Simulation summary

Compound & Space group & Method & Remark & Result \\
\hline
In31TcTe16Se32 & Cm & r2SCAN+rVV10 & the magnetic order is undecided & largest atomic moment 2.56 μB; magnetisation 0.02 T; lead of parallel spins over the best other order 0.0 meV per magnetic atom \\
Gd3SnO & Pm-3m & DFT-r2SCAN & - & largest atomic moment 7.12 μB; magnetisation 0.00 T; size of the spin polarisation at Fermi level 0.00 %; lead of parallel spins over the best other order -19 meV per magnetic atom \\
Li24Mn3SnCl32 & I4/mmm & r2SCAN+U & the magnetic order is undecided & largest atomic moment 4.47 μB; magnetisation 0.05 T; lead of parallel spins over the best other order -1 meV per magnetic atom \\
Ca3MnO4 & C2/m & r2SCAN+U & - & largest atomic moment 4.34 μB; magnetisation 0.00 T; lead of parallel spins over the best other order -3 meV per magnetic atom \\